Simulation summary

Ba1 I1 Se1 (Immm, orthorhombic); PET-MAD-S 1.6 (machine-learned potential) (remark: without LO-TO splitting); highest optical phonon frequency at Γ 277 cm⁻¹
LaZn4Ga2 (Cmmm), at 5 GPa; HSE06; mean atomic volume 17.4 Å³ per atom
S1 Se5 Sn2 Ti1 (P3m1, trigonal); rVV10; lowest ω_opt(Γ) (< 0 if imaginary) -51.85 cm⁻¹
Pd3 Y2 Zn1 (P4/mmm, tetragonal), under biaxial strain of -1% in the (001) plane; SG4; calculated Eg 0.00 eV
YCuZnIn2 (I4mm), on the lattice of YCuZnAl2; PBEsol; calculated Eg 0.00 eV
Au3 Ga4 Pd1 Y2 (P-4m2, tetragonal); LDA (remark: doubtful: it includes the strain energy of another functional's geometry); ΔHf -0.70 eV/atom
Cu4 Ni3 Ru1 (Cmm2, orthorhombic), +2.25% [010]/[100] shear strain; PBEsol+DMFT; maximum dynamically screened moment of a d shell in the paramagnetic state 0.438 μ_B; largest equal-time local magnetic moment of any d shell 1.519 μ_B; mass enhancement m*/m 1.778
Mg5 Zn1 (Amm2, orthorhombic); LDA; density of states within about 0.2 eV of the Fermi energy 0.359 states/eV per atom
Ag1 Lu1 O2 (P6_3/mmc, hexagonal), +3.38% [0001]/[1-100] shear strain; DD-RSH-CAM; calculated Eg 4.32 eV
C4H10Br2CuN10 (P-1, triclinic), pressurized to 8 GPa; r2SCAN+D3(BJ); longest H bond length in the first coordination shell 1.085 Å; (V − V0)/V0 -19.60 %
Ni1 Pd1 Si2 (P4mm, tetragonal); revTPSS; calculated Eg 0.00 eV
PdNiPtSi2 (Pmc21), +2.4% biaxial strain in the (100) plane; HSE12s+SOC; density of states within about 0.2 eV of the Fermi energy 0.150 states/eV per atom
C5 Hf3 Mo1 V1 (Cm, monoclinic); PBEsol; density of states within about 0.2 eV of the Fermi energy 0.317 states/eV per atom
C10H8P3O6V (C2, monoclinic); LDA; calculated minimum vertical band gap 0.616 eV
C2 N2 S3 (Pnma, orthorhombic); HSE06+D3; longest S bond length in the first coordination shell 2.049 Å
Co1 Ge4 Pt3 Zr4 (Pm, monoclinic); SCAN; density of states within about 0.4 eV of the Fermi energy 0.473 states/eV per atom